DFT results

HSE06 gives Rhᵢ in silicon (charge 0, spin 1/2, about C2v symmetry, nucleus: Si with 4 Si at 2.34 to 2.36 Å, 4.84 Å from the atom with the most spin, mean of 2 alike) (remark: sensitive to the k-mesh; the isotropic part lacks core polarization) a smallest-magnitude principal value of the ²⁹Si hyperfine tensor of 4.22 MHz, an intermediate-magnitude principal value of the ²⁹Si hyperfine tensor of 4.31 MHz and a silicon-29 hyperfine interaction along the principal axis of strongest coupling of 4.86 MHz.

HSE06 gives interstitial O in α-quartz SiO2 (P3221) (charge +1, spin 1/2, about C1 symmetry, nucleus: Si with 4 O at 1.60 to 1.63 Å, 4.03 Å from the atom with the most spin) (remark: the isotropic part lacks core polarization) a smallest-magnitude principal value of the ²⁹Si hyperfine tensor of 0.34 MHz, an intermediate-magnitude principal value of the ²⁹Si hyperfine tensor of 0.90 MHz and a silicon-29 hyperfine interaction along the principal axis of strongest coupling of 0.96 MHz.

HSE06 predicts that Si_C in 4H-silicon carbide (4H polytype, charge +1, spin 1/2, on the quasi-cubic site of C, about C1 symmetry, nucleus: Si with 4 Si at 2.16 to 2.22 Å, part of the defect and with the most spin) (remark: the isotropic part lacks core polarization) has a smallest-magnitude principal value of the ²⁹Si hyperfine tensor of 40.2 MHz, an intermediate-magnitude principal value of the ²⁹Si hyperfine tensor of 42.8 MHz and a silicon-29 hyperfine interaction along the principal axis of strongest coupling of -88.5 MHz.

HSE06 predicts that B on Si's site next to C on N's site in beta-Si3N4 (P63/m) (charge +1, spin 1/2, on the N site with 3 Si at a mean 1.73 Å, about C1 symmetry, nucleus: Si with 4 N at 1.70 to 1.90 Å, 2.71 Å from the atom with the most spin) (remark: the isotropic part lacks core polarization) has a smallest-magnitude principal value of the ²⁹Si hyperfine tensor of -9.80 MHz, an intermediate-magnitude principal value of the ²⁹Si hyperfine tensor of -10.5 MHz and a silicon-29 hyperfine interaction along the principal axis of strongest coupling of -12.2 MHz.